Simulation summary

Q: What does r2SCAN give for HoCoC2 in Amm2?
A: The electron–phonon coupling constant λ is 0.27, the partial λ of the lowest three phonon branches relative to λ_tot is 21 %, the SC transition temperature with 4f magnetism ignored is 0.00 K, the T_c (anisotropic gap, no 4f moments) is 0.00 K, the phonon-enhanced Sommerfeld coefficient is 4.1 mJ/(K² mol of formula units) and the spin-summed Fermi-level DOS is 0.34 per eV per atom.

Task: estimate the r2SCAN result for LaY5In6 in Immm.
Answer: electron–phonon coupling constant λ 0.28, partial λ of the lowest three phonon branches relative to λ_tot 23 %, superconducting transition temperature 0.00 K, anisotropic superconducting transition temperature 0.00 K, phonon-enhanced Sommerfeld coefficient 17 mJ/(K² mol of formula units) and spin-summed Fermi-level DOS 0.46 per eV per atom